crystal, symmetry, system, method, remark, result, measured
kesterite Cu2ZnGeS4, I-4, "As substituting for Ge, 1 in 4", DFT (PBEsol), -, substitution energy 1.49 eV, -
Ag4Ti(100), I4/m, 16.1 Å film, vdW-DF-cx, doubtful: it includes the strain energy of another functional's geometry, surface energy 2.00 J/m^2, -
AlB2-type ZrB2, P6/mmm, "(10-11) surface, 12.9 Å film", DFT (r2SCAN), -, work function φ 4.10 eV, "ZrB2 (P6/mmm): work function = 3.7 eV (probably effective work function, thermionic emission)"
Al3In4P2As5, Cm, "Si-on-As substitution (site 1 of 5), 1 in 15", MACE-MPA-0 (machine-learned potential), -, substitution energy 1.38 eV, -
Fe3LaGe2, P63/mmc, "neutral N at an interstitial site, 36-atom cell, from the pure elements", hybrid DFT (HSE06), doubtful: it includes the strain energy of another functional's geometry, formation enthalpy 0.27 eV, -
SnPt6Mg, P4/mmm, "neutral antisite Mg on the Sn sublattice, 32-atom cell, from the pure elements", MS0, doubtful: it includes the strain energy of another functional's geometry, formation enthalpy -0.60 eV, -
MnCrIn2O6, P1, -, GW (G0W0@r2SCAN), -, calculated widest DOS gap near the Fermi level E_F 1.844 eV; calculated electronic gap between occupied and empty levels 1.844 eV, -
sapphire (Al2O3), -, "Pt-on-Al substitution, 1 in 16", DFT (r2SCAN), -, total spin magnetic moment of the cell 0.999 Bohr magnetons; maximum atom-resolved spin moment 0.631 Bohr magnetons, -
AlRbS2, C2, -, DFT (r2SCAN), -, E_f -1.52 eV atom⁻¹, -
B19 PtTi(110), -, 5.9 Å film, hybrid DFT (HSE06), -, work function φ 4.20 eV, -
AgIn7, P-6m2, -, DFT (r2SCAN), -, DOS within ~0.4 eV of E_F 0.430 states/eV per atom, -
Bi2STeI2, -, sheet, DFT (r2SCAN), doubtful, ionization energy 6.40 eV, -